Calculated properties

According to PBEsol, CuMg4As3 (P-6m2) (at 2 GPa) has a lattice parameter along the a axis of 4.363 Å, a lattice parameter c of 9.810 Å, a density ρ of 3.958 g cm⁻³, an average nearest-neighbour interatomic distance of 2.621 Å, a d_min(As–first shell) of 2.519 Å and a distance from arsenic to the furthest atom in its first coordination sphere of 2.603 Å.
According to PBE+U, B7 Gd3 W1 (Cmcm) has a lattice parameter along the a axis of 3.490 Å, a b lattice parameter of 16.22 Å and a lattice parameter c of 9.561 Å.
At the PBE+U level, C4 Cd3 Fe1 O12 (P-1) shows a lattice parameter along the a axis of 4.927 Å, a b lattice parameter of 4.944 Å and a lattice parameter c of 11.28 Å.
According to PBEsol, Ga1 Sb3 Se1 Te5 (Imm2) (uniaxially strained by +1% along [010]) has a lattice parameter along the a axis of 4.257 Å, a b lattice parameter of 6.189 Å, a lattice parameter c of 21.95 Å, a density ρ of 6.616 g cm⁻³, an average nearest-neighbour interatomic distance of 2.996 Å and a d_min(Ga–first shell) of 2.952 Å.
According to PBEsol, MgZnSe2 (R3m) (+1.5% uniaxial strain along [0001]) has a lattice parameter along the a axis of 4.067 Å, a lattice parameter c of 20.44 Å, a density ρ of 4.213 g cm⁻³, an average nearest-neighbour interatomic distance of 2.481 Å, a d_min(Mg–first shell) of 2.535 Å and a distance from magnesium to the furthest atom in its first coordination sphere of 2.597 Å.
According to PBE, Mg5 O7 Zn2 (I4/mmm) (uniaxially strained by -2.4% along [001]) has a lattice parameter along the a axis of 3.048 Å, a lattice parameter c of 29.18 Å, a density ρ of 4.463 g cm⁻³, an average nearest-neighbour interatomic distance of 2.077 Å, a d_min(Mg–first shell) of 2.059 Å and a distance from magnesium to the furthest atom in its first coordination sphere of 2.156 Å.
At the PBE+U level, Pb3NiRhO6 (R-3c) shows a lattice parameter along the a axis of 10.05 Å and a lattice parameter c of 10.96 Å.
At the PBEsol level, Al2 Ru1 (I4/mmm) (P = 5 GPa) shows a lattice parameter along the a axis of 3.100 Å, a lattice parameter c of 8.354 Å, a density ρ of 6.414 g cm⁻³, an average nearest-neighbour interatomic distance of 2.566 Å, a d_min(Al–first shell) of 2.566 Å and a distance from aluminum to the furthest atom in its first coordination sphere of 3.100 Å. Measurements on Al2 Ru1 (Fddd) at ambient pressure find a density of 6.206 g/cm³ (X-ray).